{"compound": "InGaZnO4 (amorphous, quench rate = 270 K/ps)", "system": "O atom (bonded to 3 In and 1 Zn; 3.37 Å from the defect) at an O vacancy holding two H (charge 0; as two H on metals; the missing O was bonded to 2 In and 2 Zn; nearest metals Zn at 1.8 Å, Zn at 2.0 Å, In at 2.2 Å, Ga at 3.4 Å and Ga at 3.5 Å)", "method": "HSE06 on r²SCAN geometries", "remark": "such values missed their lab check; a learned potential made the glass; includes a lasting rearrangement of the glass", "¹⁷O quadrupolar coupling constant C_Q [MHz]": -2.52}